r²SCAN+rVV10 run on porous methylated silica glass (SiCOH) containing two CH3 groups per three Si (modeled by Si27C18O45H54), one NO molecule, at the saddle point of the hop through one cell's limiting aperture, centered 2.6 Å from the closest atom of the undeformed glass, nearest contact N–H 2.72 Å (remark: the glass is a bond-switching model; the search can miss sites where the gas takes an electron or reacts; the top is approximate, as no saddle converged) finished: q_Bader(molecule) = -0.01 e, molecular spin moment ratio μ_mol/μ_free = 0.99, intramolecular bond distance = 1.165 angstrom, displacement of the most displaced atom of the amorphous host = 0.29 angstrom, strain energy of the glass network = 0.01 eV
PBEsol on rescaled r²SCAN geometries run on rhenium in P63/mmc, no. 194, freestanding 1.91 nm thick membrane with (10-10) surface orientation, made, 16 atomic layers, both surfaces Re-terminated and cleaved 0.80 Å above the next layer, T = 300 K, transport along [1-210] (remark: not checked against measurements) finished: G_ball/W = 25.7 G₀/nm, ballistic conductance per unit area = 1.04 ×10¹⁵ S/m², ballistic conductance per area normalized to the bulk value = 0.903, CRTA conductivity divided by the bulk value at identical τ = 0.733
r2SCAN meta-GGA run on Au boundary self-diffusion along the Σ5 (210)[001] symmetrical tilt GB in fcc Au (remark: this method missed its lab check) finished: v_Au migration energy, [001] direction = 0.30 eV, v_Au migration energy, [1-20] direction = 0.30 eV
harmonic transition-state theory on r²SCAN+rVV10//rev-vdW-DF2 run on surface reaction AlBrI* → AlI* + Br* on aluminum-terminated D023-ZrAl3(110) (remark: the same calculation in rev-vdW-DF2 missed its lab check on barriers) finished: log10(kf/s⁻¹) at 200 °C = 9.3, log10(kf/s⁻¹) at 300 °C = 9.8, log10(kf/s⁻¹) at 400 °C = 10.2, log10 of the reverse rate coefficient in s⁻¹ per surface site at 300 °C, for unit coverages of the reacting species = 10.3
HSE06-D3(BJ)//r²SCAN+rVV10 with a ωB97M-V cluster correction run on H-covered Ge(111) with one adatom bound to each topmost Ge, etch step (*Ge)GeH3 + H2O(g) → *GeH + GeH3(OH)(g) (H2O breaking the last Ge-Ge back bond), lateral cell size: 1.25 nm² (remark: r2SCAN+rVV10 missed its lab check on barriers) finished: barrier height ΔE‡ above the adsorbed pre-reaction complex = 1.74 eV, transition state energy ETS referenced to the free reactants = 1.60 eV, reverse activation barrier with respect to the adsorbed final state = 1.33 eV, overall activation barrier including desorption (largest uphill energy difference from any state to a later one) = 1.74 eV
HISS run on missing O atom with S added, near the boundary of amorphous SiO2 on amorphous InGaZnO4, 3.3 angstroms inside the InGaZnO4 (amorphous) from interface 1 (remark: one site in one model; includes a wider rearrangement of the stack; a lower structure may be missing; not checked against measurements) finished: energy released on binding a free S atom, with the defect in charge state +2 both before and after = 1.48 eV
HSE06 ΔSCF on r²SCAN geometries run on amorphous Ga-Zn oxide (Ga:Zn = 5:1), defect-free, quenched sample 4 (remark: such values missed their lab check; a learned potential made the glass) finished: shift in mean XPS binding energy difference (O 1s − Ga 2p), referenced to crystalline β-phase Ga2O3 = -0.11 eV, shift of the mean ΔBE (O 1s − Zn 2p) from its value in crystalline ZnO = -0.17 eV
r2SCAN meta-GGA run on amorphous Ga-Zn oxide (Ga:Zn = 1:5), O atom (bonded to 4 Zn; 3.08 Å from the defect) at an O vacancy holding one H (charge +1; as H on metal; the missing O was bonded to 5 Zn; nearest metals Zn at 2.1 Å, Zn at 2.1 Å, Zn at 2.4 Å, Zn at 2.4 Å and Zn at 2.8 Å) (remark: not checked against measurements; a learned potential made the glass; without the cell's charged background, about 0.2 eV higher per unit of positive charge; with the core hole its sign may differ) finished: initial-state ΔBE(O 1s) vs. the O mean in the defect-free film = -0.37 eV, initial-state contribution to the O 1s binding energy shift, referenced to the same atom with no defect present = 0.17 eV
RPBE//rev-vdW-DF2 run on the reaction Mo(C6H6)2(g) + 2 SiH3N(CH3)2(g) → MoSi2(s) + C6H6(g) + 2 CH3NCH2(g) + 3 C2H2(g) + 4 H2(g) (remark: this method missed its lab check, putting depositions too far uphill) finished: reaction energy without zero-point or thermal corrections = 5.76 eV, reaction Gibbs energy at 200 °C with all gaseous species at partial pressures of 1 bar = 0.29 eV, reaction Gibbs energy at 300 °C with all gaseous species at partial pressures of 1 bar = -0.70 eV, reaction Gibbs energy at 400 °C with all gaseous species at partial pressures of 1 bar = -1.70 eV
PBEsol + Kubo-Greenwood run on Ta36Si54C10 with an amorphous structure, quenched from the liquid, stationary atoms (remark: the same calculation in r2SCAN missed its lab check on glasses; glasses richer in Si come out far too low; some light atoms bonded to each other; a learned potential made the glass) finished: ρ(T → 0) = 170 uOhm cm
LDA on r²SCAN+rVV10 geometries run on a shorted capacitor of wurtzite AlN (0001) between Cr(111) electrodes, 8 cation planes thick, bcc Cr strained to fit the film, abrupt single-domain model (remark: the same calculation in r2SCAN+rVV10 missed its lab check; an electrode reconstructed; includes any change in the interface's bonding) finished: electron barrier change ΔΦn upon polarization switching (away from the electrode minus toward it) = -0.37 eV
DD-PBE0 on HSE06 geometries run on monoclinic hafnium dioxide in P21/c, no. 14, Y substituting for Hf neighboring Zr substituting for Hf, charge +1, spin 1, about C1 symmetry, nucleus: O with 3 Hf at 2.08 to 2.36 Å and 1 O at 2.27 Å, 2.67 Å from the atom with the most spin finished: isotropic ¹⁷O HFCC = -31.4 MHz, electron–nuclear dipolar coupling constant T for ¹⁷O (A∥ = A_iso + 2T) = -33.5 MHz, CQ(¹⁷O) = -7.10 MHz, integrated spin magnetization in the atom's Voronoi volume = 0.505 electrons
r2SCAN meta-GGA run on interstitial O near the interface of HfO2 on Si(001), 0.7 Å into the Si from interface 1, the upper (001) face of Si against HfO2, bonded to 2 Si at charge 0, bonded to 1 Hf + 2 Si at charge -2, Fermi level at the VBM of Si, against O2 molecules (remark: one site in one model; not checked against measurements) finished: formation energy of the defect with charge q = 0 = -4.16 eV, formation energy of the defect with charge q = -2 = -1.77 eV
transition-state theory with Eckart tunneling on CCSD(T)//ωB97X-D3(BJ) run on ScCl3 + GeH3 → ScCl2 + GeH3Cl (abstraction, gas phase) (remark: not checked against measurements; in ωB97M-V at 300 °C it's limited by the products' separation, so only an upper bound; overstated, as the saddle lies below the reactants; its basis overbinds saddles with such heavy atoms, so the barrier is probably too low) finished: log10 k at 100 °C (high-pressure limit, k in cm³ molecule⁻¹ s⁻¹) = -25.2, log10 k at 200 °C (high-pressure limit, k in cm³ molecule⁻¹ s⁻¹) = -22.0, log10 k at 300 °C (high-pressure limit, k in cm³ molecule⁻¹ s⁻¹) = -19.8, log10 k at 400 °C (high-pressure limit, k in cm³ molecule⁻¹ s⁻¹) = -18.3
HSE06 hybrid DFT run on interstitial H2O (molecular or as 2 OH) in a-In-Ga-Zn-O with In:Ga:Zn = 1:2:1, relative to water vapour, EF at the CBM (remark: a learned potential made the glass; not checked against measurements, and a related check on crystals missed; without dispersion) finished: σ(E_f) over sites next to voids, two-hydroxyl form, q = 0 = 0.33 eV, site-to-site scatter (1σ) of the formation energy next to voids, q = 0, molecular = 0.23 eV
rev-vdW-DF2 run on chd adsorbed on Ru(0001) precovered with 1.9 chd per nm², 1.59 nm² cell, chd: 1,3-cyclohexadiene (remark: this method missed its lab check on clean surfaces) finished: E_ads (negative if bound) = -1.99 eV